Simulation summary

* added In atom in a-Zr2Al2O7, defect charge +2, E_F at mid-gap, mean over cells (lowest-energy site in each): PBEsol on r2SCAN geometries (remark: not checked against measurements; a learned potential made the glass) solution energy relative to bulk In 1.28 eV, solution energy relative to a free indium atom -1.44 eV
* a shorted capacitor of wurtzite Al0.67Sc0.33N (0001) on Mo(110) and under Ti-ended TiN(111), 8 cation planes thick, ordered alloy with zigzag chains of the rarer cation, bcc Mo and rock-salt TiN strained to fit the film, abrupt single-domain model, polarized away from the top interface: r2SCAN+rVV10 (remark: not checked against measurements) bulk ⟨Δz⟩ (mean out-of-plane polar cation–anion offset) 0.50 Å
* GeO2 in the amorphous state, one N2 molecule, guest stationary in the most stable position of one cell, its centre 2.77 Å from the nearest atom of the empty glass, nearest guest–host pair N–O at 2.85 Å: r2SCAN+rVV10 (remark: a learned potential made the glass) harmonic wavenumber ν̃ of the highest-frequency guest mode in a rigid glass matrix 2500 cm⁻¹, 2nd highest harmonic vibrational wavenumber of the guest in the rigid glass 140 cm⁻¹, harmonic wavenumber ν̃ of the 3rd highest guest mode in a rigid glass matrix 130 cm⁻¹, harmonic vibrational frequency of the guest's 4th highest mode with the glass atoms frozen 120 cm⁻¹, harmonic vibrational frequency of the guest's 5th highest mode with the glass atoms frozen 90 cm⁻¹, harmonic vibrational frequency of the guest's 6th highest mode with the glass atoms frozen 80 cm⁻¹
* GeS2 in the amorphous state, one CH4 molecule, one amorphous cell, at the diffusion path's bottleneck, nearest atom 2.28 Å from its center in the gas-free matrix, minimum penetrant–matrix distance H–S 2.67 Å: r2SCAN on r2SCAN+rVV10 geometries (remark: not checked against measurements; a learned potential made the glass; what the saddle joins is unconfirmed; the barrier is only a lower bound for its path; one of the path's saddles is unconfirmed, so the barrier may be too low) energy barrier for permeation from the gas phase to the highest saddle point on the most favourable path through the glass 1.03 eV, energy barrier for diffusion along the easiest path through the glass (highest point minus lowest-energy site) 1.07 eV
* wurtzite aluminum nitride (P6_3mc, #186), O–Zr complex (O_N–Zr_Al), charge 0, spin 1, about Cs symmetry, nucleus: Zr with 4 N at 2.10 to 2.69 Å and 1 O at 2.21 Å, part of the defect and with the most spin: DD-PBE0 on HSE06 geometries (remark: not checked against measurements; the ground state is unsure) quadrupolar coupling constant of ⁹¹Zr -11.7 MHz
* zinc-blende GaP (F-43m), Mg on Ga's site next to a vacancy of P, charge -2, atom: Mg with 3 P at 2.52 to 2.62 Å and 1 Ga at 2.87 Å, part of the defect: r2SCAN ground-state partial charge on magnesium from Bader analysis 1.54 e
* NH2 + H on Si(100)-(2×1), one each per dimer, NH2 same-side along the row, recoil ejection of Si from the surface, Si launched straight out along the surface normal, 4×Si-Si bonds, 3.49 Å under the highest atom, A = 1.18 nm², T = 0 K: PBEsol on r2SCAN geometries (remark: the same calculation in r2SCAN missed its lab check on differences between elements' cohesive energies) energy required to fully detach neutral Si without re-optimisation of any atomic positions 8.99 eV
* alpha-aluminum oxide (R-3c, #167), N–vacancy complex (N_O–V_O), net magnetization 1 μB (q = 0), 0 μB (q = -1): HISS (remark: such values missed their lab check) emission bandwidth at 0 K for electron capture by a center of charge 0 0.75 eV, emission FWHM at 0 K for hole capture in charge state -1 0.79 eV
* hydrogenated amorphous SiCN with 21 atomic percent hydrogen (simulated as Si46N32C26H28), reaction Si-C + HCl → Si-Cl + H-C of one molecule with one Si-C bond, typical bond, 1.92 Å, Si bonded to 1 H, 1 N, 2 C, leaving C to 4 Si at 97°, 111° and 119° from the bond: r2SCAN+rVV10 (remark: the glass is a bond-switching model; this glass's gap and easiest reactions may be those of defects; the molecule splits at another bond first) reaction-energy zero-point correction ΔZPE (free gas and pristine glass as reference) 0.16 eV
* oxygen interstitial close to the amorphous Al2O3/amorphous SiO2 interface, 5.6 Å deep in a-SiO2 from interface 1, 1 O + 1 Si bonded in charge state +1, 2 Si bonded in charge state -2: r2SCAN (remark: one site in one model; a metastable level in HSE06; not converged with the cell's size; the same calculation in HSE06 missed its lab check) ε(0/-1) − E_VBM, a-Al2O3 2.75 eV, ε(-1/-2) − E_VBM, a-Al2O3 2.12 eV
* [Ce(H2O)8]³⁺ + C3H6NO2⁻ ⇌ [Ce(C3H6NO2)(H2O)7]²⁺ + H2O in water, ligand, in any protonation state: L-alaninate: ωB97M-V/SMD//B3LYP-D4 with 12 explicit outer waters (remark: this method missed its lab check; the method's mean absolute error on like measurements is 2.5 log units) lg K for complex formation at 25 °C 2.5, ΔG° of reaction at 25 °C -14.1 kJ/mol
* RhCl(PF3)2 adsorbed on Rh(100): rev-vdW-DF2 (remark: a bond is so stretched that an adsorbate may be little more than its pieces; some starts fell apart, so it may be short-lived) change in zero-point vibrational energy (ZPVE) upon adsorption -0.03 eV, q_Bader(ads) -0.37 e, change in work function due to adsorption of one adsorbate per 1.82 nm² 0.18 eV, highest harmonic wavenumber of the adsorbate 823 cm⁻¹
* B-niobium(V) oxide, Cr at an interstitial site, chemical potentials referenced to the elemental phases: HSE06 (remark: a lower state may be missing; a hybrid suits this metal reservoir poorly; not checked against measurements) formation energy with the Fermi level at midgap -5.11 eV, favoured charge state with the Fermi energy at the middle of the band gap 3 e, charge-state +5 formation energy (E_F at the VB maximum) -13.47 eV, charge-state +4 formation energy (E_F at the VB maximum) -12.57 eV, charge-state +3 formation energy (E_F at the VB maximum) -11.23 eV, charge-state +2 formation energy (E_F at the VB maximum) -7.51 eV
* clean Co(0001) surface, surface Co atom (bonded to 9 Co, and to Ga of the adsorbate; level with the adsorbate-free surface's top heavy atom; one of 3 alike) beside reacted GaCl3 (split into ClGa (on Co) and 2 × Cl (on Co)), 1.19 nm⁻² coverage: PBEsol ΔSCF on r2SCAN+rVV10 geometries (remark: its lab check passed, but had no case like this; its calibration, in a metal, may not carry over; other products may be lower; about the mean of a spin-split line) BE(Co 2p3/2) relative to the Fermi edge with single-line experimental calibration 778.18 eV
* (100)-oriented orthorhombic Hf0.5Zr0.5O2 on amorphous SiO2, Hf atom (bonded to 6 O at 2.08 to 2.19 Å; 2.2 Å from the defect's centre; 3.5 Å into the orthorhombic Hf0.5Zr0.5O2 from the interface) at an O vacancy (charge +1; spin moment 1 μB; 4.5 Å into the orthorhombic Hf0.5Zr0.5O2 from the interface) in a stack: PBEsol ΔSCF on HSE06 geometries (remark: atoms' shifts narrowly missed their lab check; one small model of the interface; the alloy is an ordered stand-in; the mean of any spin-split line; includes a move of the unpaired electrons, which photoemission may not show; the frozen core made Hf's shifts 21% too large in test molecules) change in the same atom's Hf 4f binding energy on introducing the defect -0.07 eV
* disilicon dinitride oxide (Si2N2O) (Cmc2_1, #36), P–P complex (P_Si–P_Si), charge-state-specific ground-state geometry: DD-r2SCAN (remark: the pair may not be bound; not checked against measurements) lowest eigenvalue of the elastic dipole tensor in charge state +2, with the Fermi level at the VBM (positive for lattice expansion) -18.1 eV, intermediate principal value of the elastic dipole tensor (positive = expansive) for charge state +2, Fermi level at the VBM -14.8 eV, maximum eigenvalue of the elastic dipole tensor P_ij for q = +2 and E_F = E_VBM (positive = expansive) -11.3 eV
* ZnO (wurtzite), Na content 4.17% and Al content 4.17% of cation sites, σ = 0, Zn44Na2Al2O48 SQS (one configuration), homogeneous P reversal, wurtzite → h-BN-like → inverted wurtzite: r2SCAN+rVV10 (remark: not checked against measurements) ferroelectric switching barrier 95.5 meV per formula unit, reaction energy of polarization switching, E_final − E_initial, without dopant rearrangement 1.4 meV per formula unit, ferroelectric polarization P_s along c, half of the total reversal 2P_s 85.1 μC/cm²
* hydroxyl-covered wurtzite-type ZnO(0001) bearing 5.6 bridge-bonded OH groups per square nanometer, adsorbed product of the step O-H* + Sn(tBu)(NMe2)3 → O-Sn(tBu)(NMe2)2* + HNMe2, 0.92 nm⁻² coverage: r2SCAN on r2SCAN+rVV10 geometries (remark: the slab has an unscreened polarization field; the product may have lower forms) ΔE_vac (adsorbate-covered minus adsorbate-free surface) 0.88 eV
* second intermediate in the aqueous cleavage of the Si-Si bond of Si(OH)3-Si(SiH3)2GeH3 (a cluster model of SiGe) by OH⁻, 3 further explicit waters, etchant at 1 mol/L, associative path; at this point: with the bond broken and a new group on the center: B3LYP-D4/C-PCM r(Si–Si_leaving) 4.347 Å
* solid Cd(C12H28NP2Te2)2 (C12H28NP2Te2 has SMILES CC(C)P(=[Te])(N=P([Te-])(C(C)C)C(C)C)C(C)C), molecular solid, space group: P-1, formula units per primitive cell: 4: r2SCAN-D4//rev-vdW-DF2 (remark: the same calculation in rev-vdW-DF2 missed its lab check on differences between like compounds) vibrationless sublimation energy Δ_subE at 0 K 189.7 kJ/mol, ΔH_subl at 298 K (est., static energy less 2RT) 184.7 kJ/mol, D4 vdW part of the vibrationless sublimation energy 129.4 kJ/mol
* bare β-Ga2O3 (010) surface, surface O atom (bonded to 2 Ga, and to C of the adsorbate; 0.1 Å above the adsorbate-free surface's top heavy atom) beside intact adsorbed Mo(CO)6, 0.73 nm⁻² coverage: HSE06 ΔSCF on r2SCAN+rVV10 geometries (remark: its lab check passed, but had no case like this; the surface is metastable, as it has a lower form) E_B(O 1s) (adsorbate-free surface E_vac = 0, calibrated to one experimental line) 538.32 eV, O 1s CLS relative to the substrate component 2.03 eV
* a-GaZnO (Ga:Zn = 5:1), O atom (bonded to 3 Ga; 3.04 Å from the defect) at an O vacancy holding one H (charge -1; as H on metal; the missing O was bonded to 3 Ga and 1 Zn; nearest metals Ga at 1.6 Å, Ga at 1.7 Å, Ga at 2.3 Å, Zn at 2.6 Å and Ga at 3.4 Å): HSE06 on r2SCAN geometries (remark: such values missed their lab check; a learned potential made the glass; metals trap two of the electrons) ¹⁷O quadrupolar coupling constant C_Q 6.23 MHz
* a shorted capacitor of polar (Pca21) ZrO2 (001) between Ti-ended TiN(111) electrodes, 8 cation planes thick, rock-salt TiN strained to fit the film, abrupt single-domain model, polarization counted from cubic fluorite, polarized from bottom to top, with one O moved from the film's outermost layer into the electrode at the bottom interface, one per 80 Å², neutral cell: RPBE on r2SCAN+rVV10 geometries (remark: the same calculation in r2SCAN+rVV10 missed its lab check; an electrode reconstructed; the defect may be spread over several sites) energy to transfer that O atom into the electrode 0.46 eV
* non-crystalline In–Ga–Zn oxide with [In]:[Ga]:[Zn] = 2:1:3, Ga atom (bonded to 4 O; 2.42 Å from the defect) at interstitial H (charge -1; as a hydroxyl; nearest metals Zn at 2.4 Å, Ga at 2.4 Å, Zn at 2.4 Å, Zn at 2.7 Å and Ga at 3.1 Å): r2SCAN (remark: not checked against measurements; a learned potential made the glass; it may ionize in a larger cell; metals trap two of the electrons, and in HSE06 such forms are almost never as stable as charge +1; without the cell's charged background, about 0.2 eV higher per unit of positive charge; with the core hole its sign may differ) Ga 1s XPS binding energy shift (initial-state approximation) referenced to the mean of all Ga sites in the defect-free film 0.19 eV, initial-state ΔBE(Ga 1s) vs. the same atom without the defect 0.38 eV
* tin (Sn) (I4_1/amd, #141), β-tin-type (A5) structure, tensile loading along [001] with all remaining stresses relaxed to zero: r2SCAN (remark: past the first instability in r2SCAN) effective elastic modulus of the slowest sound wave at tensile strain ε = 5% -3.5 GPa, effective elastic modulus of the slowest sound wave at tensile strain ε = 7.5% -10.6 GPa, effective elastic modulus of the slowest sound wave at tensile strain ε = 12.5% -17.5 GPa
* NH3-promoted aqueous hydrolysis of the Si–H bond in a Si(SiH3)2(OH)-H cluster representing silicon, 3 extra explicit H2O, [etchant] = 1 M, associative alternative to the lowest pathway found: ωB97M-V/SMD//B3LYP-D4 (remark: this method missed its lab check) Gibbs free energy barrier at 25 °C (largest rise from the reactants or any preceding minimum) 74.7 kJ/mol
* gaseous CrO2, name: chromium dioxide: r2SCAN-D4//ωB97X-D3(BJ) adiabatic electron affinity 2.51 eV
* hydroxylated monoclinic-phase HfO2 (-111), OH site density 2.3 per nm² terminal plus 2.3 per nm² bridging, reaction O-Co(C5H5)* + H2O → O-Co(OH)* + CpH (co-reactant's ligand exchange; following O-H* + CoCp2 → O-Co(C5H5)* + CpH; the grafted Co is bonded to two O of the surface), 1.31 nm² supercell: rev-vdW-DF2//r2SCAN+rVV10 (remark: not checked against measurements) adsorption energy of the reactant before it reacts (negative values mean binding) -1.18 eV, ΔE_rxn from the separated reactants to the separated products 0.97 eV, reaction energy from separated reactants to adsorbed products, before desorption -0.68 eV, energy of desorption of the gaseous product 1.66 eV
* HCl attack on Ge(OH)3-Cl with Ge–Cl cleavage in water, reactants plus 3 explicit H2O, preformed etchant complex conc. 1 M, associative mechanism: ωB97M-V/C-PCM//B3LYP-D4 (remark: this method missed its lab check; in ωB97M-V/SMD it lies below a neighboring minimum, so is no barrier from that side) activation free energy from the separated reactants to the first transition state (Ge–Cl bond formation) at 25 °C 18.7 kJ/mol, ΔG(isolated reactants → transition state 2) for cleavage of the Ge–Cl bond at 25 °C 19.0 kJ/mol
* tetragonal STO, substitutional Co on the Ti site, charge 0, spin 1/2, about C1 symmetry, nucleus: Ti with 6 O at 1.89 to 2.04 Å, 3.89 Å from the atom with the most spin: DD-PBE0 on HSE06 geometries (remark: some of the distortion may be the host's own) spin-up minus spin-down electron count in the atom's Voronoi cell -0.002 electrons
* W on Ga's site near the interface of amorphous Al2O3 on β-Ga2O3(-201), β-Ga2O3, d = 7.0 Å from interface 1: TASK (remark: one site in one model) ε(+3/+2) − E_VBM(β-Ga2O3) 1.35 eV, ε(+2/+1) − E_VBM(β-Ga2O3) 2.35 eV, ε(+1/0) − E_VBM(β-Ga2O3) 3.35 eV
* amorphous Al2O3 on an amorphous InGa3Zn2O8 substrate, Zn atom (bonded to 5 O at 1.99 to 2.19 Å; 1.2 Å from the defect's centre; 0.9 Å into the amorphous InGa3Zn2O8 from the interface) at a Ga vacancy with added H (charge 0; 1.5 Å into the amorphous InGa3Zn2O8 from the interface) in a stack: PBEsol ΔSCF on HSE06 geometries (remark: atoms' shifts narrowly missed their lab check; one small model of the interface; includes a wider rearrangement of the stack; atoms move off their sites) change in the same atom's Zn 2p binding energy on introducing the defect -0.27 eV, initial-state contribution to the Zn 2p core-level shift relative to the same atom without the defect -0.46 eV, core-hole screening contribution to the Zn 2p shift with respect to the same atom in the absence of the defect 0.19 eV